Crystal	Space group	Case	Theory	Remark	Result
Al2InP2Sb	Imm2	(010) surface, 12.4 Å thick layer	r²SCAN	-	surface energy 0.72 J/m²
AuPtHf2	-	(001)-cut slab, around 13 Å in thickness, indices relative to the ordered structure's axes	PBEsol	-	density of states within about 0.2 eV of the Fermi level 0.699 states/eV per atom
Mn5Ta4Ti	P4/mmm	-	HSE06	doubtful: it includes the strain energy of another functional's geometry	energy of formation 0.38 eV per atom
AgSbGa2S5	-	Sn_{Sb} in a sheet, 1-in-4 replacement	LDA	doubtful: it includes the strain energy of another functional's geometry	substitution energy -0.61 eV
BiCa2SbO7	Imma	-	HSE06	-	energy of mixing from Ca2Bi2O7 and Ca2Sb2O7 in the Imma structure 20.43 meV/atom
RuFe3Be4Si4	Imm2	-	r²SCAN	-	energy of formation -0.32 eV per atom
AlGa3As3Sb	R3m	(11-20) surface, 8.2 Å thick layer	HSEsol	-	electron affinity 3.90 eV
TaGdO4	P2/c	-	PBEsol	-	largest spin moment on one atom 6.870 μB
ordered BaSe0.5Te0.5	R-3m	(11-20) surface, 14.3 Å thick layer	r²SCAN+SOC	doubtful: it includes the strain energy of another functional's geometry	surface energy 0.60 J/m²
CrTl2AgCl6	C2/m	(010) surface, 13.8 Å thick layer	PET-OMat-S (machine-learned potential)	-	surface energy 0.12 J/m²
CoMn2S3O3	Cm	-	HSE12s	-	computed band gap 0.00 eV
Na3Ba3AsSb2	P-62m	(10-10) surface, 7.2 Å film	r²SCAN	-	surface energy 0.64 J/m²
AlIr2Mg2	Immm	(010) surface, 11.1 Å thick layer	v2-sregTM	-	work function 3.94 eV
Ni3Si	Pm-3m	Nb_{Si}, 1-in-8 replacement	PBEsol	-	substitution energy 1.14 eV
In2AlP3	Pm	neutral P interstitial, 24-atom cell	r²SCAN+D3(BJ)-ATM	doubtful: the moment doesn't fit the electron count, so bands are partly filled on this k-mesh	net spin moment of the cell 0.778 μB; largest spin moment on one atom 0.198 μB
Sn6Pd4La	-	(001)-cut slab, ~10 Å thick, indexed on the ordered crystal's axes, outermost Sn replaced by Ge	r²SCAN	-	work function 4.59 eV
B5P2AsSb2	R3m	-	HSE06	doubtful: it includes the strain energy of another functional's geometry	energy of formation 0.04 eV per atom
NbFr2SeBr5	I4mm	(100) surface, 11.3 Å thick layer	HSE06	-	electron affinity 4.32 eV
Al2Mn	Fddd	-	OFR2	-	density of states within about 0.2 eV of the Fermi level 0.354 states/eV per atom; spin polarisation near the Fermi level -95.30 %; largest spin moment on one atom 1.241 μB
Cu2Ti3CrS8	R-3m	neutral Cr-on-Ti antisite, 28-atom cell, from the pure elements	PET-OMat-S (machine-learned potential)	not the ground state	defect formation energy 1.71 eV
GaIn4As2Sb3	Imm2	-	PET-OMAD-S (machine-learned potential)	-	energy of formation -0.11 eV per atom
Mo6W3Nb	P21/m	(100) surface, 14.9 Å thick layer	HSE06	-	density of states within about 0.2 eV of the Fermi level 0.520 states/eV per atom
CoGdSi3	Fmm2	-	PBEsol+U	-	density of states within about 0.4 eV of the Fermi level 0.319 states/eV per atom; spin polarisation near the Fermi level 4.04 %; largest spin moment on one atom 6.889 μB
Y8Sb3Te4	C2/m	Se_{Te} (site 3 of 3), 1-in-8 replacement	HSEsol	-	density of states within about 0.4 eV of the Fermi level 0.374 states/eV per atom